DFT results

PbTi2O6 (P-31m), (10-11) surface / band alignment in G0W0 (on r2SCAN's bands) / G₀W₀ ionization energy (IE) of the lowest-energy facet 8.30 eV / EA (G0W0) 5.88 eV
ThNCl (#129), (001) facet / band alignment in G0W0 (on r2SCAN's bands) / G₀W₀ ionization energy (IE) of the lowest-energy facet 6.65 eV / EA (G0W0) 2.56 eV